DFT results

Calculations on BaLa₂Co [R3m, No. 160] with r2SCAN yield an energy of formation of 0.05 eV per atom. With MACE-MPA-0 (machine-learned potential), we obtain for BaEuZn₄Si₃Ge [Cm, No. 8] (SL with (m, n) = (2, 2)) a volume of 20.2 Å³ per atom. Calculations on Nb₂Co₃Si [P6₃/mmc, No. 194] with MACE-MPA-0 (machine-learned potential) yield an energy of formation of -0.47 eV per atom. With r2SCAN+rVV10, we obtain for a sheet of Sb2S2Te (two layers, parallel, S over Sb) an electron affinity of 4.88 eV. In experiments on IrO2 (P42/mnm), the density is 11.7 g/cm³. With r2SCAN, we obtain for IrO2 [Pa-3] a density of 12.64 g/cm³, a mean distance to the nearest neighbour of 2.006 Å, a lattice constant a of 4.902 Å and a mean distance from Ir to its 6 nearest neighbours of 2.006 Å. Calculations on ordered Sn₀.₅Ge₀.₅Se₂ [P222₁, No. 17] (SL with (m, n) = (2, 2)) with MVS yield an onset of strong absorption (10 per μm) of 2.921 eV, a reflectance at 589 nm of 20.85 %, a refractive index at 589 nm of 2.680, an extinction coefficient at 589 nm of 0.000, a refractive index at 193 nm of 1.957 and an extinction coefficient at 193 nm of 1.553. Calculations on HfTiAs [Cmm2, No. 35] (SL with (m, n) = (2, 2)) with PBEsol yield an energy of formation of -0.80 eV per atom. Calculations on SrPt₂SnSi [P4/nmm, No. 129] with r2SCAN (remark: doubtful: the cells may differ in a second way, such as a distortion that only some of them made, so their differences needn't come from the stated change) yield a density of states within about 0.4 eV of the Fermi level of 0.410 states/eV per atom. Calculations on Ba₄PbP [P4/mmm, No. 123] with SG4 (remark: doubtful: it includes the strain energy of another functional's geometry) yield an energy of formation of -0.62 eV per atom. Calculations on Sc₃BiSbTe [P2/c, No. 13] (SL with (m, n) = (2, 2)) with vdW-DF3-opt1 (remark: doubtful: it includes the strain energy of another functional's geometry) yield an energy of formation of -1.00 eV per atom. With LDA, we obtain for TiMoS₂Te₂ [P3m1, No. 156] a calculated band gap of 0.00 eV. With PET-OMat-S (machine-learned potential), we obtain for CoNi₂InSb [P6̄m2, No. 187] a volume of 15.7 Å³ per atom.